tetragonal thallium indium telluride (I4/mcm) by HSE06 with spin-orbit coupling where it matters, averaged at 300 K, over all directions => average hole effective mass (HSE06) 0.48 m_e
Ca$_4$As$_2$S (I-42d) by HSE06 with spin-orbit coupling where it matters, averaged at 300 K, over all directions => average hole effective mass (HSE06) 0.56 m_e
NiAs-type beryllium selenide by HSE06 with spin-orbit coupling where it matters, averaged at 300 K, over all directions => average hole effective mass (HSE06) 0.43 m_e
ordered AlSb$_{0.5}$As$_{0.5}$ (I-42d) by HSE06 with spin-orbit coupling where it matters, averaged at 300 K, over all directions => average hole effective mass (HSE06) 0.51 m_e
zincblende indium monophosphide by HSE06 with spin-orbit coupling where it matters, averaged at 300 K, over all directions => average hole effective mass (HSE06) 0.54 m_e; vs expt.: hole mass = 0.64 m_e (density-of-states)
SrAs$_2$P (C2/m) by HSE06 with spin-orbit coupling where it matters, averaged at 300 K => average hole effective mass (HSE06) 0.20 m_e
SrS3 (P-421m) by HSE06 with spin-orbit coupling where it matters, averaged at 300 K, over all directions => average hole effective mass (HSE06) 2.40 m_e
BaCdAsF (P4/nmm) by HSE06 with spin-orbit coupling where it matters, averaged at 300 K, over all directions => average hole effective mass (HSE06) 0.55 m_e
Ba$_4$Bi$_2$O (I4mm) by HSE06 with spin-orbit coupling where it matters, averaged at 300 K, over all directions => average hole effective mass (HSE06) 0.17 m_e
Cd$_2$ZnS$_3$ (Imm2) by HSE06 with spin-orbit coupling where it matters, averaged at 300 K, over all directions => average hole effective mass (HSE06) 0.81 m_e
wurtzite zinc monoxide (P6$_3$mc) by HSE06 with spin-orbit coupling where it matters, averaged at 300 K, over all directions => average hole effective mass (HSE06) 2.04 m_e; vs expt.: hole mass = 0.59 m_e (overall value)